Simulation summary

Within DFT-LDA, P<sub>2</sub>Se [#11] (+1.5% (001) biaxial strain, out-of-plane dimension fixed) is found to have an energy relative to the unstrained cell of 3.563 meV/atom and a mean in-plane stress, positive in tension of 2.042 GPa.

Within PET-OMat-S (machine-learned potential), TaRhNi [#194] is found to have a lowest optical phonon at the zone centre (negative if imaginary) of 72.94 cm⁻¹.

NbMnRu<sub>2</sub> [#123] was studied in optB86b-vdW, where its net moment equals 1.0 μB per atom.

AuAsO<sub>2</sub> [#11] (biaxially strained by +1.6% in the (001) plane) was studied in r2SCAN meta-GGA (remark: doubtful: this method may have relaxed the cell to another structure than the given one; without LO-TO splitting), where its top optical phonon equals 726 cm⁻¹.